Computed values

[PET-MAD-S 1.6 (machine-learned potential)] Ca2ScRh7P3 (space group I-4m2, No. 119), point defect La(Ca), 1 out of 4: energy of substitution = -0.86 eV
[r2SCAN] FeSn, (10-11) film, about 8 Å thick: mean density of states in a window of roughly ±0.2 eV centred on EF = 0.454 states/eV per atom, near-EF spin polarization = -21.83 %, maximum local spin moment = 2.908 Bohr magnetons